{"compound": "Rb2Ba2Te3", "space_group": "I213, No. 199", "method": "r2SCAN+rVV10", "lowest zone-centre optical mode frequency [cm-1]": 50, "highest phonon frequency at Γ with the non-analytical term correction [cm-1]": 132}
{"compound": "NiS3", "space_group": "P4/nmm, No. 129", "method": "PBE", "computed band gap E_g [eV]": 0.47}